Calculated properties

α-cristobalite SiO2(101) with a single-silanol density of 4.9 nm⁻², those unreacted O-H bonds that were held in place (4 per cell) around the step Si-O-H* + HfCl4 → Si-O-HfCl3* + HCl (earlier: SiCl4 binds at O-H and loses Cl as HCl, then H2O replaces the grafted group's Cl with OH, releasing HCl (three times)), cell covering 1.6 square nanometres by finite-field PBEsol (remark: not checked against measurements; the product may have lower forms; each bond is taken as a local mode) => total IR intensity of their stretching modes after the reaction step (electric field normal to the surface) 30 km/mol
β-Si3N4(0001) surface terminated with 6.0 NH2 and 6.0 NH per nm², those unreacted N-H bonds that were held in place (21 per cell) around the step N-Hf(NH2)(NMe2)2* + NH3 → N-Hf(NH2)2(NMe2)* + HNMe2 (earlier: Hf(NMe2)4 binds at N-H and loses NMe2 as HNMe2, then NH3 replaces the grafted group's NMe2 with NH2, releasing HNMe2), cell covering 1.5 square nanometres by finite-field PBEsol (remark: not checked against measurements; another conformer than in r2SCAN+rVV10; the product may have lower forms; each bond is taken as a local mode) => total IR intensity of their stretching modes after the reaction step (electric field normal to the surface) 165 km/mol
Si(110) with adsorbed H covering the rest of the surface, those unreacted Si-H bonds that were held in place (9 per cell) around the step GeH3* → GeH* + H2(g) (at two bonded surface atoms (Ge-GeH3 and Ge-H)), cell covering 1.3 square nanometres by finite-field PBEsol (remark: not checked against measurements; the product may have lower forms; each bond is taken as a local mode) => total IR intensity of their stretching modes after the reaction step (electric field normal to the surface) 45 km/mol